DFT results

Measurements on BN (P63/mmc) find a band gap of 6.4 eV (hexagonal, approximate). PBEsol0 gives h-boron nitride a calculated widest DOS gap near the Fermi level EF of 6.166 eV and a calculated ε(lowest unoccupied) − ε(highest occupied) of 6.166 eV.
HSE06 predicts that calcium-site scandium (Sc_Ca) in CaGe3S4 (Pm) (1 of 4 replaced) has a calculated widest DOS gap near the Fermi level EF of 0.983 eV and a calculated ε(lowest unoccupied) − ε(highest occupied) of 0.000 eV.
r²SCAN gives sodium-site magnesium (Mg_Na) (6-fold site) in Fr2Na3I5 (C2/m) (1 of 9 replaced) a calculated widest DOS gap near the Fermi level EF of 2.721 eV and a calculated ε(lowest unoccupied) − ε(highest occupied) of 0.855 eV.
B3LYP predicts that Ga2SSe2 (Cc) has a calculated widest DOS gap near the Fermi level EF of 2.826 eV and a calculated ε(lowest unoccupied) − ε(highest occupied) of 2.826 eV.
HSE06 predicts that a neutral N-on-P antisite in B3N2P (C222) (24-atom cell) has a calculated widest DOS gap near the Fermi level EF of 2.937 eV and a calculated ε(lowest unoccupied) − ε(highest occupied) of 2.937 eV.
HSE06@PBE gives a neutral oxygen vacancy defect (Vac_O) (site 3 of 8) in Mg3Zn5O8 (Pm) (32 atoms per supercell) a calculated widest DOS gap near the Fermi level EF of 1.953 eV and a calculated ε(lowest unoccupied) − ε(highest occupied) of 1.953 eV.
HSE06 predicts that a neutral interstitial oxygen atom (O_i) in SnZnSe2 (Pmmn) (32 atoms per supercell) (remark: doubtful: a hybrid seldom loses a moment, so this one has probably kept a false state from its start) has a calculated widest DOS gap near the Fermi level EF of 0.660 eV, a total spin magnetic moment of the cell of 0.000 Bohr magnetons and a largest atomic spin magnetic moment of 0.000 Bohr magnetons.
SOGGA predicts that Cd3SSe2 (Cc) has a calculated widest DOS gap near the Fermi level EF of 0.605 eV and a calculated ε(lowest unoccupied) − ε(highest occupied) of 0.605 eV.